Simulation summary

Compound; Symmetry; Theory; Result
Ga2 In1 Mg2; P4/mbm, no. 127; r2SCAN; "shortest Ga–Ga distance 2.62 Å; NN Mg–Ga separation 2.78 Å; shortest In–In distance 3.18 Å"
Ag1 Cs1 O8 Tc2; C2/m, no. 12; r2SCAN; "NN Tc–O separation 1.71 Å; NN Ag–O separation 2.40 Å; NN Cs–O separation 3.00 Å"
Au3 Zn5 Zr2; Cmc2_1, no. 36; r2SCAN; "shortest Zn–Zn distance 2.48 Å; NN Au–Zn separation 2.52 Å; NN Zr–Zn separation 2.93 Å"
Sr2MgPt7P3; I-4m2; r2SCAN; "NN Pt–P separation 2.35 Å; NN Mg–Pt separation 2.82 Å; shortest Pt–Pt distance 2.82 Å; NN Sr–P separation 3.08 Å"